First-principles data

| Crystal | Space group | System | Theory | Remark | Result |
|---|---|---|---|---|---|
| Hg2Cd3S4Se | No. 160 | - | vdW-DF2 | - | lowest optical phonon at the zone centre (negative if imaginary) 17.09 cm⁻¹ |
| BeZn4SeTe4 | No. 160 | - | DFT-r2SCAN | - | lowest optical phonon at the zone centre (negative if imaginary) 33.09 cm⁻¹; lattice thermal conductivity across the c axis at 300 K 12.11 W/(m K) |
| HfV2S6 | P-31m | - | HSE06+D3(BJ) | doubtful: the run may have ended in a false, metastable or unconverged electronic or spin state | lowest optical phonon at the zone centre (negative if imaginary) -682.0 cm⁻¹ |
| TiMo2Mn | F-43m | on the lattice of WMo2Mn | MACE-MPA-0 (machine-learned potential) | - | lowest optical phonon at the zone centre (negative if imaginary) 181.5 cm⁻¹ |
| MnNi7 | No. 225 | - | DFT-HSE06 | - | lowest optical phonon at the zone centre (negative if imaginary) 133.2 cm⁻¹ |
| MgCd2HgTe4 | No. 6 | at 2 GPa | PET-OMat-S (machine-learned potential) | - | lowest optical phonon at the zone centre (negative if imaginary) 13.36 cm⁻¹ |
| HfPdGe2 | P4/mmm | - | HISS | - | lowest optical phonon at the zone centre (negative if imaginary) 55.81 cm⁻¹ |
| SiF4 | No. 217 | at 4 GPa | PET-MAD-S 1.6+D3(BJ) (machine-learned potential) | - | lowest optical phonon at the zone centre (negative if imaginary) 183.4 cm⁻¹ |
| PtGe2 | Pnnm | +1% biaxial strain in the (001) plane | DFT-r2SCAN | - | lowest optical phonon at the zone centre (negative if imaginary) 80.35 cm⁻¹ |
| MgZrIrCo | No. 216 | - | PET-OMat-S (machine-learned potential) | - | lowest optical phonon at the zone centre (negative if imaginary) 159.9 cm⁻¹ |
| MgCd2Zn2Se5 | No. 119 | on the lattice of MgHg2Zn2Se5 | DFT-PBEsol | - | lowest optical phonon at the zone centre (negative if imaginary) 35.92 cm⁻¹ |
| delafossite AgAlO2 | No. 166 | at 1.5 GPa | DFT-PBEsol | - | lowest optical phonon at the zone centre (negative if imaginary) 99.22 cm⁻¹; mean lattice thermal conductivity at 300 K 47.83 W/(m K); lattice thermal conductivity across the c axis at 300 K 50.99 W/(m K); lattice thermal conductivity along the c axis at 300 K 41.51 W/(m K); mean lattice thermal conductivity at 300 K with a single isotope of each element 48.42 W/(m K) |
| CaLu2Au3 | No. 123 | - | PET-MAD-S 1.6 (machine-learned potential) | - | lowest optical phonon at the zone centre (negative if imaginary) 38.42 cm⁻¹ |
| Pt3Au6ZnHg2 | Cmm2 | -2% biaxial strain in the (100) plane | DFT-r2SCAN | - | lowest optical phonon at the zone centre (negative if imaginary) 38.99 cm⁻¹ |
| Rh3Ga | No. 194 | - | PET-MAD-S 1.6 (machine-learned potential) | - | lowest optical phonon at the zone centre (negative if imaginary) -43.70 cm⁻¹ |
| Rb2ThAu2Se4 | No. 12 | - | DFT-r2SCAN | - | lowest optical phonon at the zone centre (negative if imaginary) 24.95 cm⁻¹ |